compound & symmetry & system & method & remark & ³¹P Fermi contact hyperfine constant [MHz] & ³¹P dipolar HFC A$_{dip}$ (A∥ = A$_{iso}$ + 2A_dip) [MHz] \\
\hline
zinc-blende InP & F$\bar{4}$3m & missing P atom (VP), charge 0, spin 1/2, about D2d symmetry, nucleus: P with 4 In at 2.55 to 2.57 Å, 2.57 Å from the atom with the most spin, mean of 8 alike & PBEsol on HSE06 geometries & this charge is never the stable one; a mean over unlike nuclei or directions; the isotropic part lacks core polarization; in a test radical the isotropic part was over 25% off the all-electron value & 77.4 & 11.3 \\